DFT results

We ran HSE06+D3 on Sn₄CdHg₃Se₈ (R3m) and found that its E_mix (ref. SnHgSe₂ and SnCdSe₂, both R3m) is 0.674 meV/atom. We ran PET-OMAD-S (machine-learned potential) on Hf₄Nb₂Al₃C₃ (C2/c) and found that its ΔHf is -0.70 eV per atom. We ran r2SCAN meta-GGA on the (100) surface plane of Nb₂O₃ (niobium sesquioxide) (C2/c) (8.2 Å film) and found that its surface energy is 1.36 J/m2. We ran HSE06 hybrid DFT on the point defect Va(As) (q = 0) (site 4 of 5) in In₈P₃As₅ (P3m1) (48-atom cell, from the pure elements) (remark: doubtful: it includes the strain energy of another functional's geometry) and found that its formation energy E_f is 3.07 eV. We ran optB88-vdW on a neutral Rh-on-Au antisite (next to 2 Au and 6 Bi) in RhAu2Bi4 (C2/m) (28-atom cell) and found that its density of states within about 0.4 eV of the Fermi energy is 0.495 states/eV per atom. We ran DFT (PBEsol) on the point defect Cr(Ag) in delafossite silver aluminum oxide (R3̄m) (7.69% Cr) and found that its net spin magnetisation per cell is 5 Bohr magnetons and its largest single-site spin moment (m_max) is 3.326 Bohr magnetons. We ran r2SCAN meta-GGA on Al₃PAs₂(100) (I4̄m2) (6.0 Å film) and found that its electron affinity is 5.11 eV. We ran DFT (PBEsol) on the point defect Ag(Ti) in rock salt titanium monocarbide (1 in 16) and found that its energy of substitution is 7.26 eV. When the point defect S(Cl) (site 1 of 2) in Na₂CdSnCl₆ (R3) (1 in 24) is calculated with HSE06 hybrid DFT, the length of lattice vector a is 6.985 Å, the c is 18.79 Å, the mean dopant–neighbour distance over the 4 closest atoms is 2.640 Å and the relative change in mean atomic volume is -0.562 %. When the point defect Te(P) (next to 4 In) in In₂Ga₅P₃Sb₄ (Cm) (1 in 9) is calculated with OFR2 (remark: doubtful: it includes the strain energy of another functional's geometry), the energy of substitution is 0.51 eV. When an atomically thin sheet of TaMoReSe₆ (Cm) (1 layer) is calculated with PET-OMAD-S+D3(BJ) (machine-learned potential), the ΔHf is -0.45 eV per atom. We ran vdW-DF-C09 on the point defect Va(Co) (q = 0) in CoMoP₂ (P6₃/mmc) (32-atom cell, from the pure elements) (remark: doubtful: it includes the strain energy of another functional's geometry) and found that its formation energy E_f is 1.26 eV. We ran r2SCAN meta-GGA on the (112̄0) surface plane of CuAlSe₂ (copper aluminium diselenide) (R3m) (9.9 Å film) and found that its mean NN distance is 2.352 Å, its film thickness (nucleus to nucleus) is 8.851 Å and its separation of the closest pair of atoms is 2.288 Å. When Rb₂CuTaSe₄(010) (Fddd) (13.8 Å film) is calculated with HSE06 hybrid DFT, the electron affinity is 2.58 eV. We ran HSE06 hybrid DFT on the point defect Si(Al) in GaAlB₂As₄ (Amm2) (1 in 4) (remark: doubtful: the k-mesh, or the interpolation on it, may be too coarse) and found that its computed largest gap near EF is 1.181 eV. We ran r2SCAN meta-GGA on Zr4Pt2Pd2AlGa3 (Imm2) and found that its mean Al–neighbor distance (11 nearest neighbors) is 2.871 Å.